amorphous SiO2 film surface with an areal OH density of 4.1/nm², reaction O-H* + MoCl5 → O-MoCl4* + HCl at a full inhibitor layer of methanesulfonic acid (bound by MeSO3H + OH* → CH3SO3* + H2O; 3.4 per nm²), less one molecule per cell,, 1.45 nm² slab cell, gas phase at 10 Pa by transition-state theory on rev-vdW-DF2//r2SCAN+rVV10 (remark: not checked against measurements; an unconfirmed saddle; one patch of a glass that a learned potential made; the separated products may be too high; the slab has a lower form; with estimated vibrations) -> log10 of the net turnover frequency in s⁻¹ at 250 °C, neglecting competing reactions -10.4, log10 of the net turnover frequency in s⁻¹ at 400 °C, neglecting competing reactions -8.4, log10 of the net turnover frequency in s⁻¹ at 550 °C, neglecting competing reactions -7.0